DFT results

the reaction CH3OH* → CH3O* + H* on Mo(110) precovered with 10.7 F per nm², 1.12 nm² cell by r2SCAN+rVV10//rev-vdW-DF2 (remark: the same calculation in rev-vdW-DF2 missed its lab check on clean surfaces' barriers; the layer has a lower arrangement that the search missed; the barrier may be too high, as the path starts above the reactants' lowest state; counts from the reactant's rearranged layer; the top may be too high, as its layer is in a higher form than the reactant's) -> E_TS − E(separately adsorbed products) 1.81 eV, change in transition-state energy from the clean surface, with both energies relative to the gas 0.09 eV